an adlayer of MoCp on Si-terminated tetragonal MoSi2(112) (1.24 nm² cell) was studied in rev-vdW-DF2, where its work function (3.2 per nm²) equals 3.74 eV, its mean Bader charge per adsorbate (3.2 per nm²) equals 0.12 e, its work function (4.0 per nm²) equals 4.02 eV and its mean Bader charge per adsorbate (4.0 per nm²) equals 0.07 e.
Within r2SCAN+rVV10, aluminum (111) surface, bare before adsorption, with 3.6 × 10¹⁴ H atoms/cm² adsorbed (in-plane supercell area: 0.83 nm2) (remark: this method missed its lab check on level shifts) is found to have a work function of 4.36 eV and a change in work function from the unmodified surface of 0.17 eV.
C2H5/Ru(10-11) (periodic surface cell of 0.93 square nanometres) was studied in rev-vdW-DF2, where its work function (7.6 per nm²) equals 3.64 eV, its mean Bader charge per adsorbate (7.6 per nm²) equals -0.28 e, its work function (8.6 per nm²) equals 3.46 eV, its mean Bader charge per adsorbate (8.6 per nm²) equals -0.28 e, its work function (9.7 per nm²) equals 3.40 eV and its mean Bader charge per adsorbate (9.7 per nm²) equals -0.28 e.
A freestanding nanowire (growth direction [100], diameter 0.96 nm) of CoAl [Pm-3m, cubic] (18 atoms per unit cell, composition Al9Co9) was studied in r2SCAN on rescaled PBEsol geometries (remark: this method missed its lab check on elements' work functions), where its work function equals 4.30 eV.
A free-standing 1.09 nm thick (110) film of Ir [Fm-3m] (8 atomic layers, with 9.5 H atoms/nm² adsorbed in an ordered layer on the top face) was studied in RPBE on rescaled r2SCAN geometries (remark: this method missed its lab check on elements' work functions), where its work function (mean of the top and bottom faces) equals 5.06 eV.
a pseudomorphic Os film on W(100) (2 ML) was studied in r2SCAN+rVV10 (remark: the slab's magnetism may be an artefact), where its work function equals 4.64 eV, its shortest distance from the first layer to substrate W equals 2.73 Å, its Bader charge per atom of the first layer equals -0.31 e, its magnitude of the top layer's Hirshfeld spin moment per atom equals 0.01 μB and its top layer's d-band centre relative to the Fermi level equals -1.95 eV.
A freestanding nanowire (growth direction [110], diameter 1.04 nm) of W [Im-3m, cubic] (24 atoms/cell) was studied in PBEsol on rescaled r2SCAN geometries (remark: this method missed its lab check on elements' work functions), where its work function equals 4.41 eV.
Within rev-vdW-DF2, layer of Cl adatoms on the Si-terminated (10-12) surface of TaSi2 (periodic surface cell of 1.53 square nanometres) is found to have a work function (0.7 per nm²) of 4.86 eV, a mean Bader charge per adsorbate (0.7 per nm²) of -0.70 e, a work function (2.6 per nm²) of 4.67 eV, a mean Bader charge per adsorbate (2.6 per nm²) of -0.70 e, a work function (3.9 per nm²) of 4.86 eV and a mean Bader charge per adsorbate (3.9 per nm²) of -0.70 e.
pseudomorphic Ti on bare θ-TaN(0001), ending in Ta (3 monolayers) was studied in r2SCAN+rVV10 (remark: the slab's magnetism may be an artefact), where its work function equals 4.11 eV, its shortest distance from the first layer to substrate Ta equals 2.96 Å, its magnitude of the top layer's Hirshfeld spin moment per atom equals 1.50 μB and its top layer's d-band centre relative to the Fermi level equals 1.19 eV.
a pseudomorphic Nb film on Rh(100) (2 ML) was studied in r2SCAN+rVV10, where its work function equals 4.83 eV, its shortest distance from the first layer to substrate Rh equals 2.81 Å, its Bader charge per atom of the first layer equals 0.59 e, its magnitude of the top layer's Hirshfeld spin moment per atom equals 0.00 μB and its top layer's d-band centre relative to the Fermi level equals 0.95 eV.
Within RPBE//r2SCAN+rVV10, initially bare Cu(111), after adsorbing 4.6 Cl per nm² (0.66 nm² cell) (remark: r2SCAN+rVV10 missed its lab check on level shifts) is found to have a work function of 4.99 eV and a change in work function from the unmodified surface of 0.33 eV.
TiN(111), with a full layer of O in the places of the next N, after adsorbing 9.7 Cl per nm² (in-plane supercell area: 0.93 nm2) was studied in rev-vdW-DF2//r2SCAN+rVV10 (remark: a rebuilt layer, which a real surface needn't reach), where its work function equals 6.04 eV and its change in work function from the unmodified surface equals 0.24 eV.
Within r2SCAN+rVV10, a pseudomorphic Cu film on Ir(100) (1 ML) is found to have a work function of 4.36 eV, a shortest distance from the first layer to substrate Ir of 2.58 Å, a Bader charge per atom of the first layer of 0.16 e, a magnitude of the top layer's Hirshfeld spin moment per atom of 0.00 μB and a top layer's d-band centre relative to the Fermi level of -2.32 eV.
Within rev-vdW-DF2, layer of C adatoms on the Si-terminated (110) surface of Mo5Si3 (periodic surface cell of 1.01 square nanometres) (remark: lies above a mixture of thinner and denser layers in rev-vdW-DF2) is found to have a work function (4.0 per nm²) of 5.19 eV and a mean Bader charge per adsorbate (4.0 per nm²) of -1.55 e.
Within rev-vdW-DF2, single Al atom on freestanding pristine monolayer 1H-TaS2 (adatom at its adsorption site, supercell with 48 sheet atoms) is found to have a work function (on the atom's side) of 5.61 eV.
Within rev-vdW-DF2, an adlayer of SiH3 on Si-terminated C54-TiSi2(111) (1.36 nm² cell) (remark: the surface itself rearranges; at best metastable in rev-vdW-DF2) is found to have a work function (8.8 per nm²) of 4.68 eV and a mean Bader charge per adsorbate (8.8 per nm²) of -0.17 e.
pseudomorphic Ti on Mo(110) (3 monolayers) was studied in r2SCAN+rVV10, where its work function equals 4.20 eV, its shortest distance from the first layer to substrate Mo equals 2.73 Å, its magnitude of the top layer's Hirshfeld spin moment per atom equals 1.42 μB and its top layer's d-band centre relative to the Fermi level equals 1.38 eV.
A freestanding nanowire (growth direction [2-1-10], diameter 0.96 nm) of Os [P63/mmc, hexagonal] (14 atoms/cell) was studied in RPBE on rescaled r2SCAN geometries (remark: this method missed its lab check on elements' work functions), where its work function equals 4.81 eV.
an adlayer of Me-amd on Si-terminated IrSi(011) (axes b < a < c) (1.57 nm² cell, Me-amd: N,N'-dimethylacetamidinate) was studied in rev-vdW-DF2, where its work function (2.5 per nm²) equals 2.23 eV, its mean Bader charge per adsorbate (2.5 per nm²) equals -0.92 e, its work function (3.2 per nm²) equals 2.15 eV, its mean Bader charge per adsorbate (3.2 per nm²) equals -0.83 e, its work function (3.8 per nm²) equals 2.24 eV and its mean Bader charge per adsorbate (3.8 per nm²) equals -0.77 e.
Within PBEsol on rescaled r2SCAN geometries, a freestanding nanowire (growth direction [2-1-10], diameter 0.43 nm) of TaN [P-6m2, hexagonal] (4 atoms per unit cell, composition Ta2N2) (remark: this method missed its lab check on elements' work functions) is found to have a work function of 4.18 eV.
Within rev-vdW-DF2, an atomic N adlayer on Si-terminated TiSi(210) (b < c < a) (periodic surface cell of 0.97 square nanometres) (remark: the surface itself rearranges; the thin slab's top layer has slid) is found to have a work function (14.4 per nm²) of 5.06 eV and a mean Bader charge per adsorbate (14.4 per nm²) of -1.84 e.
Within rev-vdW-DF2, an adlayer of atomic I on Ni(111) (0.85 nm² cell) is found to have a work function (1.2 per nm²) of 5.00 eV, a mean Bader charge per adsorbate (1.2 per nm²) of -0.14 e, a work function (2.4 per nm²) of 4.78 eV, a mean Bader charge per adsorbate (2.4 per nm²) of -0.16 e, a work function (3.5 per nm²) of 4.64 eV and a mean Bader charge per adsorbate (3.5 per nm²) of -0.17 e.
A freestanding 0.75 nm thick membrane with (110) surface orientation, made of CoSi2 [Fm-3m, cubic] (thickness of 4 atomic planes) was studied in PBEsol on rescaled r2SCAN geometries (remark: this method missed its lab check on elements' work functions), where its work function equals 5.02 eV.
Within r2SCAN+rVV10, pseudomorphic Au on Ag(100) (3 monolayers) is found to have a work function of 5.20 eV, a shortest distance from the first layer to substrate Ag of 2.89 Å, a Bader charge per atom of the first layer of -0.11 e, a magnitude of the top layer's Hirshfeld spin moment per atom of 0.00 μB and a top layer's d-band centre relative to the Fermi level of -3.52 eV.